First-principles data

GW (G0W0@r2SCAN) run on trigonal YAlN2 (P3m1, no. 156) finished: computed minimum direct band gap = 3.569 eV